Simulation summary

| Compound | Symmetry | Case | Functional | Result | measured |
|---|---|---|---|---|---|
| HInO2 | Pmn21 | -3.6% biaxial strain in the (001) plane | PBEsol | electron effective mass m* 0.24 m0 | - |
| Mg4As2O9 | P-3 | at 4 GPa | PBE | electron effective mass m* 0.38 m0 | - |
| TaSbSe5 | I4mm, tetragonal | P = 20 GPa | r²SCAN+rVV10 | density of states N(E) averaged over approximately EF ± 0.2 eV 0.525 states/eV per atom | - |
| silicon dioxide | Ima2, orthorhombic | - | r2SCAN | electron effective mass m* 0.61 m0 | SiO2 (amorphous): electron mass = 0.5 m_e (film, tunnelling effective mass, thermally grown thin oxide, Fowler-Nordheim tunnelling) |
| V2Ti2CN | C2/m, monoclinic | (001) in-plane biaxial strain of -0.5% | PBEsol | average volume per atom 11.4 Å³/atom | - |
| SmTiO2S | P4/mmm | - | PBE | average volume per atom 15.2 Å³/atom | - |
| Ti2MgCaP4 | P4/mmm, tetragonal | - | MACE-MPA-0 (machine-learned potential) | average volume per atom 18.0 Å³/atom | - |
| ZnNi3Cr2 | P4/mmm, tetragonal | - | MACE-MPA-0 (machine-learned potential) | elastic constant C44 131.6 GPa | - |
| In4Sb3P | P-43m, cubic | - | MACE-MPA-0 (machine-learned potential) | minimum optical phonon frequency ω_min at the Γ point (imaginary modes negative) 43.96 cm⁻¹ | - |
| Cu8HfSrGe2 | Cmmm, orthorhombic | -2.4% biaxial strain parallel to (010), zero out-of-plane strain | PBEsol | density of states N(E) averaged over approximately EF ± 0.4 eV 0.407 states/eV per atom; mean in-plane stress σ∥ (positive = tensile) -8.239 GPa | - |
| GeSi3 | Pmn21 | -1.5% biaxial strain in the (010) plane | SevenNet-l3i5 (machine-learned potential) | total energy per atom referenced to zero strain 4.881 meV/atom; mean in-plane stress σ∥ (positive = tensile) -2.479 GPa | - |
| Sn2MoTaS8 | Pmm2, orthorhombic | - | r2SCAN | density of states N(E) averaged over approximately EF ± 0.4 eV 0.325 states/eV per atom | - |
| HfGeTi2O8 | P2, monoclinic | - | PBEsol | εs 23.6 | - |
| InScN2 | P-3m1, trigonal | - | r2SCAN | theoretical energy gap 1.12 eV | - |
| MgZnMn3O8 | P63mc | - | PBE+U | maximum local spin moment 3.140 Bohr magnetons | - |
| AlScN2 | P-4m2, tetragonal | - | PET-MAD-S 1.6 (machine-learned potential) | elastic constant C44 87.29 GPa; ν_VRH 0.320; polycrystalline P-wave velocity 8.771 km/s; S-wave velocity of the polycrystalline material 4.514 km/s; Debye temperature from elastic constants 650.9 K | - |